compound & space group & system & functional & near-Fermi-level density of states (DOS, window half-width ≈ 0.4 eV) [states/eV per atom] \\
\hline
MoAl4 & Cm & Sn substituting for Mo (10-fold site), 1 in 6 & DFT (r2SCAN) & 0.243 \\
Ga$_3$AgAu$_4$Sr$_2$ & No. 21 & tin on the gallium site (Sn$_{Ga}$) (4-fold site), sublattice concentration 1/9 & HISS & 0.349 \\